Simulation summary

PBEsol gives a neutral interstitial C atom in cubic GdAuCu4 (space group No. 216) (24-site supercell, all Δμ = 0 relative to the elemental phases) a formation energy of 2.54 eV.